Calculated properties

Calculations on trigonal F6LiSrZn(11-20) (P312) (slab thickness = 10.3 Å) with HSE12s yield a density of states within about 0.2 eV of the Fermi energy of 0.664 states/eV per atom.
Calculations on the Mo_Zr defect (site 1 of 2) in tetragonal HfN4TiZr2 (P4mm) (1 out of 8) with DFT (PBEsol) yield a ΔE_sub of 2.99 eV.